Calculations on P incorporated on the N sublattice (PN) in β-Si3N4 (most favourable atomic arrangement for each defect charge) with DD-r²SCAN (remark: not checked against measurements) yield a relaxation volume at charge +2, Fermi level at the top of the valence band of 12.5 Å^3, a relaxation volume ΔV_rel of the +2 charge state, Fermi energy at the conduction band edge of 17.0 Å^3, a biaxial strain coefficient of the formation energy ((001) plane, tensile strain positive) in charge state +2, Fermi energy at the valence-band maximum of -618 meV/% and a ∂E_form/∂ε for [100] uniaxial loading with free lateral relaxation, tensile strain positive, charge +2, Fermi energy at the VBM of -178 meV/%.
Calculations on the Pt vacancy on Si-terminated I4/mmm Pt2Si(001) (ideal bulk truncation, energetically most favorable termination) with RPBE (remark: not checked against measurements; this ideal face wouldn't be stable in equilibrium) yield an effective formation energy (stoichiometric bulk reference, 300 °C) of 0.95 eV.
Calculations on Ce-doped monoclinic ZrO2 (P21/c) with 3.12% of cation sites substituted (zero stress, one Zr31CeO64 special quasirandom structure (SQS)) with LDA (remark: not checked against measurements) yield an orientationally averaged ε∞ of 5.37.
Calculations on dissociation of adsorbed CH2N into CH2* and N* on Si-terminated Mo3Si(110) with rev-vdW-DF2 (remark: this method missed its lab check) yield a barrier height from the adsorbed reactant to the transition state of 1.48 eV.
Calculations on the gas-phase reaction GeF4(OMe2) → GeF4 + Me2O with CCSD(T)//PBE0-D3(BJ) (remark: not checked against measurements) yield a reaction enthalpy for bond cleavage at 298 K of 43.1 kJ mol⁻¹.
Calculations on an Ru atom occupying an W site in amorphous W50Si20N30 (unweighted average over sites) with PBEsol on r²SCAN geometries (remark: not checked against measurements; a learned potential made the glass; sites were chosen for an easy hop of the host's atom) yield a binding energy to a neighboring W vacancy (positive = attractive) of 0.15 eV, a vacancy exchange barrier with a neighboring W vacancy of 1.28 eV and a vacancy-hop activation energy relative to W self-diffusion (migration barrier difference minus binding energy) of -0.36 eV.
Calculations on butanethiol adsorbed on bare Co(0001) (0.84 nm² cell) with r²SCAN+rVV10 yield an adsorption energy of the intact molecule, negative when bound of -1.60 eV.
Calculations on the Σ5 (110)/(7-10)[001] asymmetric tilt grain boundary in bcc W with r2SCAN yield a closest W-W approach of 2.57 Å.
Calculations on polar orthorhombic (Pca21) ZrO2 with Zn on 3.12% of the cation sites and compensating vacancies on 1.56% of the O sites ((111) thin film under -2% epitaxial strain, equal biaxial, one Zr31ZnO63 SQS supercell, single-domain, Cartesian 1 along the longest lattice vector of the polar cell, 3 along +P with fluorite as the zero of polarization) with r²SCAN+rVV10 yield an electronic (clamped-ion) part of the piezoelectric coefficient e33 of 0.62 C/m2, a relaxed-ion minus clamped-ion piezoelectric constant e33 of -2.82 C/m2 and an unrelaxed-ion elastic constant C33 of 433 GPa.
With PBEsol ΔSCF on r²SCAN+rVV10 geometries, we obtain for a C atom (in C6H18N3Ti; bonded to 3 H and N; one of 6 alike) of the adsorbed product of the step O-H* + Ti(NMe2)4 → O-Ti(NMe2)3* + HNMe2 on amorphous InGaZnO4 surface at a coverage of 6.9 OH per nm² (at a coverage of 0.86/nm²) (remark: not checked against measurements; one small patch, and a learned potential made the glass; the surface is metastable, as it has a lower form; the product may have lower forms) a C 1s core-level shift with respect to C bound to 3 H and N in gaseous Ti(NMe2)4 of -0.69 eV.
Calculations on an H atom (neighbours Zn at 1.71 Å (which has 4 O), Zn at 2.13 Å (4 O); nearest O at 2.48 and 2.51 Å) with the most spin in its sphere at interstitial H (charge 0; as H on metal; nearest metals Zn at 1.7 Å, Zn at 2.1 Å, Zn at 2.5 Å, Zn at 2.8 Å and Zn at 3.1 Å) in amorphous In-Zn oxide (In:Zn = 1:3) with LAK on r²SCAN geometries (remark: a learned potential made the glass; the structure isn't a minimum in HSE06; this form is never the stable one in HSE06) yield a ¹H isotropic hyperfine coupling constant of 763 MHz, a smallest-magnitude principal value of the ¹H hyperfine tensor of 762 MHz, a principal ¹H hyperfine coupling constant of intermediate magnitude of 764 MHz and a ¹H hyperfine coupling tensor principal component (largest in magnitude) of 764 MHz.
With DD-r²SCAN, we obtain for interstitial C neighboring interstitial H (C(i)–H(i)) in Si (total spin moment of 1 μB in the 0 charge state and 0 μB in the -1 charge state) (remark: such values missed their lab check) an E_rel (q = 0, from the q = -1 geometry) of 0.23 eV, a S (q = 0, from the q = -1 geometry) of 12, an effective phonon frequency ħΩ for charge state 0 in the 0/-1 configuration coordinate diagram of 19 meV, an E_rel (q = -1, from the q = 0 geometry) of 0.15 eV, a S (q = -1, from the q = 0 geometry) of 8.7 and an effective phonon frequency ħΩ for charge state -1 in the 0/-1 configuration coordinate diagram of 18 meV.
Calculations on tetragonal BaNi2As2 (I4/mmm, No. 139) (r2SCAN-relaxed structure) with HSE06 + Boltzmann transport with a constant mean free path (remark: the same calculation in r2SCAN missed its lab check; so anisotropic that a polycrystal's value can lie far from the mean) yield a Hall carrier density at 295 K from the absolute value of the average Hall coefficient of 18.3 ×10²² cm⁻³ and a carrier Hall mobility normalised to a mean free path of 1 nm at 295 K of 0.276 cm² V⁻¹ s⁻¹.
With rev-vdW-DF2 + harmonic transition-state theory, we obtain for inward migration of nitrogen at the Ni/Si-terminated (111) surface of NiSi (axes b < a < c, the most weakly bound atom of an adsorbed layer of 5.2 N atoms/nm² (4 per cell), with the others left on the surface, from its most stable site up to 2.15 Å deep to that 2.15 to 4.3 Å deep) (remark: not checked against measurements; the layer reconstructs the surface, and other reconstructions may be lower) a decadic logarithm of the 200 °C rate coefficient in s⁻¹ of -1.3, a decadic logarithm of the 300 °C rate coefficient in s⁻¹ of 1.2 and a decadic logarithm of the 400 °C rate coefficient in s⁻¹ of 3.0.
Calculations on Ce:Hf0.5Zr0.5O2 in the non-polar Pbcn phase, 6.25% Ce on cation sites (Hf15Zr15Ce2O64 SQS supercell, one configuration, matched to the polar phase's (111) plane at +2% biaxial strain, own lowest-energy orientation) with r²SCAN+rVV10 yield an ECN of O of 2.9 and a mean O bond length of 2.110 Å.
With r²SCAN+rVV10 on r²SCAN geometries, we obtain for one impact of a neutral 35 eV Ar atom on bare monoclinic HfO2(-111) (incident along the normal, aimed at a point 0.1 Å from the highest Hf atom, on a line that passes 1.69 Å from O at the top and 0.10 Å from Hf 0.9 Å below the top, slab at 0 K, at the moment of the greatest force on the projectile) (remark: not checked against measurements; one trajectory, not a mean) a potential energy relative to the slab at rest and the projectile at infinity of 28.57 eV.